[r2SCAN] Al4TiO8 (space group C2/m): mass density = 3.57 g/cm³, energy relative to competing phases = 21 meV/atom, E_coh = 6.50 eV/atom
[vdW-DF-cx] PbNdO (space group P4/nmm): mass density = 9.06 g/cm³, energy relative to competing phases = -11 meV/atom, Fermi-level density of states = 0.22 per eV per atom